Simulation summary

Task: estimate the r²SCAN+rVV10 result for one HF molecule in BPSG with an atomic ratio B:P:Si = 3:2:14 (modeled as Si28B6P4O75) (at one supercell's bottleneck, ringed by 8 Si, 2 B and 10 O atoms and centred 2.28 Å from the nearest atom of the empty host, with a closest H–O contact of 1.49 Å) (remark: not checked against measurements; the glass is a bond-switching model; for the intact gas, which may also react with the glass).
Answer: E_TS − E_gas for permeation (TS: highest point of the easiest path through the glass, gas: free-gas reference state) 0.15 eV, overall diffusion barrier along the optimal minimum-energy path (MEP) through the glass, referenced to the lowest-energy site 0.92 eV and ZPE correction to the activation energy of permeation 0.09 eV